1. orthorhombic TaVAsP [Imm2, no. 44]: PBE E_f -0.65 eV per atom
2. tetragonal PbCaCd2O4 [P4/mmm, no. 123]: PBE E_f -1.32 eV per atom
3. Ru2Ni [P4/nmm]: PBEsol E_f 0.12 eV per atom
4. In2GaAlSb4 [I-4]: PET-OMat-S (machine-learned potential) E_f -0.12 eV per atom
5. trigonal Ti3V3Al2C4 [P-3m1, no. 164]: LDA (remark: doubtful: it includes the strain energy of another functional's geometry) E_f -0.71 eV per atom
6. monoclinic CdSnCl4 [C2/m, no. 12]: LDA E_f -1.16 eV per atom
7. monoclinic CuCr2F7 [C2/c, no. 15]: PBE+U E_f -2.67 eV per atom
8. orthorhombic MnPdCoNi5 [Pmm2, no. 25]: PET-OMat-S (machine-learned potential) E_f -0.02 eV per atom
9. monoclinic Ta2W3C2N3 [Pm, no. 6]: AM05 E_f -0.78 eV per atom
10. orthorhombic LaYCo2Ge4 [Immm, no. 71]: PBE E_f -0.67 eV per atom
11. tetragonal Ca2RuSnO6 [I4/m, no. 87]: SevenNet-0 (machine-learned potential) E_f -1.96 eV per atom
12. hexagonal MnRh3B2C2 [P-6m2, no. 187]: LDA E_f 0.10 eV per atom
13. Na4MnTe2Cl2 [I4/mmm]: SevenNet-l3i5 (machine-learned potential) (remark: not the ground state) E_f -1.05 eV per atom
14. orthorhombic Cs2SnBr3I3 [Fmm2, no. 42]: PET-OMat-S (machine-learned potential) E_f -1.23 eV per atom
15. orthorhombic Sb2V2P3Cl3 [Pmm2, no. 25]: PBEsol E_f -0.22 eV per atom
16. orthorhombic ZrTiNiSi3 [Amm2, no. 38]: PET-OMat-S (machine-learned potential) E_f -0.54 eV per atom